Computed values

We ran LAK on PbCdZrTe4 in R3m (remark: doubtful: it includes the strain energy of another functional's geometry) and found that its E_form is -0.5 eV/atom.
We ran PBEsol on SnAu in P63/mmc and found that its mass density is 9.735 g cm⁻³, its mean NN distance is 2.737 angstrom, its lattice parameter along the a axis is 4.741 angstrom, its c is 5.533 angstrom and its avg. NN distance at the Au site (4 neighbors) is 2.744 angstrom. As measured, SnAu (P63/mmc) has a = 4.35, c = 5.55 Å (NiAs type (B8)). As measured, SnAu (NiAs type, P63/mmc) has a density of 11.6 g/cm³.
When TiHf2TaSi4 in Pmmm is calculated with PET-OMat-S (machine-learned potential) (remark: without LO-TO splitting), the highest optical phonon frequency at Γ is 363 cm^-1.
We ran PBE on YLuO3 in P3m1 and found that its Debye temperature from elastic wave velocities is 322.4 K.
We ran SevenNet-l3i5 (machine-learned potential) on TiTaMo6 in P4/mmm and found that its VRH shear modulus G is 40.65 GPa, its modulus of elasticity (Hill average) is 115.0 GPa, its C11 is 281.7 GPa, its C12 is 195.7 GPa, its C13 is 187.9 GPa and its C33 is 299.2 GPa.
We ran LDA on Ge2Ga2Se5 in P-3m1 and found that its density of states within about 0.2 eV of the Fermi energy is 0.228 states/eV per atom, its C11 is 80.22 GPa, its C12 is 66.48 GPa, its C13 is 26.17 GPa, its C33 is 53.91 GPa and its C44 is 3.81 GPa.
We ran HSE06@PBE on Cd2ZnCl6 in C2/m and found that its calculated electronic band gap is 4.9 eV.
We ran LDA on ordered W0.5Mo0.5Al5 in P312 (-1% axial strain in the [1-100] direction) and found that its calculated electronic band gap is 0.0 eV.